First-principles data

Task: estimate the Meep, on r2SCAN result for La4Cu2F [I4/mmm].
Answer: wire-grid polarisation extinction ratio for 193 nm light 5.4 dB and WGP transmission T (λ = 193 nm) 20 %

Task: estimate the Meep, on r2SCAN+D4 result for Bi8Se3 [R-3m].
Answer: wire-grid polarisation extinction ratio for 193 nm light 4.1 dB and WGP transmission T (λ = 193 nm) 17 %

Task: estimate the Meep, on r2SCAN result for Ca3Pd2Ga2 [Pbcm].
Answer: wire-grid polarisation extinction ratio for 193 nm light 8.1 dB and WGP transmission T (λ = 193 nm) 21 %

Q: What does an index that was given by hand give for MnCo5Ga2 [P4/mmm] (gap: HSE06, wavelength: 193, period: 100, width: 30, height: 150) (remark: with an index that was given by hand)?
A: The wire-grid polarisation extinction ratio for 193 nm light is 18.6 dB, the WGP transmission T (λ = 193 nm) is 28 %, the Re(ñ) of the film at 193 nm is 1.52 and the 193 nm k value of the film is 1.95.